compound	case	method	result
hafnium-doped rocksalt ZnO, dopant site fraction 2.08%, compensating cation-vacancy site fraction 2.08%	σ = 0, single SQS configuration, Zn46HfO48	r²SCAN+rVV10	mean net Bader charge of Zn 1.34 e; mean net Bader charge of Hf 2.67 e; mean net Bader charge of O -1.34 e
layered hexagonal (held flat) Zn0.67Mg0.33O with Sc on 12.5% of the cation sites and compensating vacancies on 6.25% of the cation sites	stress-free, one quasi-random Zn23Mg16Sc6O48 cell	r²SCAN+rVV10	mean net Bader charge of Zn 1.30 e; mean net Bader charge of Mg 1.74 e; mean net Bader charge of Sc 2.03 e; mean net Bader charge of O -1.46 e
zinc blende ZnO with Na on 4.17% of the cation sites and In on 4.17% of the cation sites	stress-free, one quasi-random Zn44Na2In2O48 cell	r²SCAN+rVV10	mean net Bader charge of Zn 1.28 e; mean net Bader charge of In 1.81 e; mean net Bader charge of Na 0.85 e; mean net Bader charge of O -1.28 e
antipolar orthorhombic (Pbca) ZrO2 doped with 3.12 cat.% Zn, charge-compensated by oxygen vacancies on 1.56% of the O sites	in-plane cell vectors of the polar phase's (111) plane scaled by 0% biaxial strain, own orientation of lowest energy, one special quasi-random Zr31ZnO63 cell	r²SCAN+rVV10	mean net Bader charge of Zn 1.37 e; mean net Bader charge of Zr 2.69 e; mean net Bader charge of O -1.34 e
zinc blende ZnO doped with Ga on 12.5% of cation sites, charge-compensated by cation vacancies on 6.25% of cation sites	σ = 0, single SQS configuration, Zn39Ga6O48	r²SCAN+rVV10	mean net Bader charge of Zn 1.29 e; mean net Bader charge of Ga 1.91 e; mean net Bader charge of O -1.28 e
wurtzite ZnO with S on 8.33% of the anion sites	stress-free, Zn48O44S4 cell	r²SCAN+rVV10	mean net Bader charge of Zn 1.26 e; mean net Bader charge of O -1.29 e; mean net Bader charge of S -1.01 e
planar-constrained hexagonal h-ZnO with 25% of the cations replaced by Ca	in-plane cell vectors of the wurtzite phase's (0001) plane scaled by -3% biaxial strain, one special quasi-random Zn36Ca12O48 cell	r²SCAN+rVV10	mean net Bader charge of Zn 1.25 e; mean net Bader charge of Ca 1.54 e; mean net Bader charge of O -1.32 e
zinc blende ZnO with Na on 8.33% of the cation sites and In on 8.33% of the cation sites	stress-free, one quasi-random Zn40Na4In4O48 cell	r²SCAN+rVV10	mean net Bader charge of Zn 1.28 e; mean net Bader charge of In 1.81 e; mean net Bader charge of Na 0.85 e; mean net Bader charge of O -1.28 e